Computed values

DFT-PBE gives tetragonal ZrO2 (zirconium oxide) (space group No. 137) (-2.4% uniaxial strain along [001]) a computed minimum direct energy gap of 3.862 eV. When ZrO2 (tetragonal, P42/nmc) is measured, the smallest direct gap is 5.87 eV (film, nanostructure, 5 nm layers in Al2O3 nanolaminate, Al2O3 absorption subtracted, optical transmission and reflection). DFT-r2SCAN gives orthorhombic WTiO4 (tungsten titanium oxide) (space group No. 65) (+3% biaxial strain in the (010) plane, other dimensions held) a mean nearest-neighbour distance of 2.015 Å, a minimum first-shell distance around O of 2.006 Å and a d_max from O to its first coordination shell of 2.033 Å. DFT-PBEsol gives trigonal Mg2HgO3 (magnesium mercury oxide) (space group No. 164) (remark: doubtful) a direction-averaged hole mass m_h (harmonic mean) of 1.017 m₀. WC gives B1 LaTe a density of states within about 0.2 eV of the Fermi energy of 0.684 states/eV per atom, a Fermi-surface average of v_F of 6.498 10⁵ m/s, a VRH shear modulus G of 23.98 GPa, a Young's modulus (Voigt–Reuss–Hill average) of 63.78 GPa, a c11 of 162.2 GPa and a c12 of 12.67 GPa. DFT-r2SCAN predicts that orthorhombic GeO8Pb2Si (space group No. 47) (remark: doubtful: it includes the strain energy of another functional's geometry) has a formation energy per atom of -1.53 eV/atom. DFT-PBEsol gives trigonal MgPb3Zn2Te6 (magnesium lead zinc telluride) (space group No. 156) (on the lattice of MgCd3Zn2Te6) a computed E_g of 0.00 eV. HSE06@PBE gives hexagonal N8Si3Zr3 (space group No. 174) (-0.8% biaxial strain in the (0001) plane) a computed minimum direct energy gap of 3.320 eV. DFT-PBE predicts that a 2D slab of BrINi has a max. atomic spin moment m_s of 1.339 μB. r2SCAN+D3(BJ) gives monoclinic Hf3ZrSe8 (hafnium zirconium selenide) (space group No. 12) (-1% biaxial strain in the (100) plane) an average volume per atom of 24.8 Å³ per atom. DFT-PBE predicts that hexagonal NbMnSi (niobium manganese silicide) (space group No. 189) has a density of states within about 0.2 eV of the Fermi energy of 0.712 states/eV per atom, a spin polarisation near the Fermi level of 34.61 % and a max. atomic spin moment m_s of 0.813 μB. DFT-PBEsol predicts that cubic Cs2HgS (cesium mercury sulfide) (space group No. 225) has a CBM effective mass of 0.29 m₀. RPBE predicts that trigonal Ge2Si (space group No. 156) has a computed E_g of 0.27 eV.